First-principles data

Calculations on Lu on W's site in free-standing monolayer 2H-WSe2 with r²SCAN+rVV10 (remark: such values missed their lab check) yield a (0/+1) level relative to the valence band maximum of -0.19 eV, a (0/+1) level's depth below the conduction band minimum of 1.89 eV, a (+1/0) charge transition level relative to the vacuum level of -5.54 eV, a (-1/0) level relative to the valence band maximum of 0.74 eV, a (-1/0) level's depth below the conduction band minimum of 0.96 eV and a (0/-1) charge transition level relative to the vacuum level of -4.60 eV.